Task: estimate the r2SCAN result for Al at the coherent interface of Ir(111) with Ru(0001) (most stable site, one solute atom per 0.77 nm², matched at 1:1 surface cells, rotated by 0°, Ru strained by 0.5% and 0.5%) (remark: an idealized interface, with no sites tried inside the Ru).
Answer: d_min(Al-Ir) at the Al solute 2.70 Å, QTAIM charge of the Al solute 2.30 e and Voronoi volume VV of solute Al 14.2 Å^3